## CuRhIrSi in #216, Cu_{Rh}⁰, 32-atom cell, μi = μi(pure element)
SCAN+rVV10 results
remark: doubtful: it includes the strain energy of another functional's geometry
ΔEf: 0.95 eV

## SnNi₂Y₂ in #127
SevenNet-l3i5 (machine-learned potential) results
enthalpy of formation: -0.61 eV atom⁻¹

## AlZn₂Y₄Mg in #166
PET-OMat-S (machine-learned potential) results
lowest q = 0 optical phonon frequency ν_opt (minus sign if imaginary): 75.75 cm^-1

## Al₂AsN in #8
DFT-LDA results
remark: doubtful: it includes the strain energy of another functional's geometry
ΔH_mix relative to AlN (P63mc) and AlAs (P63mc): 206.9 meV per atom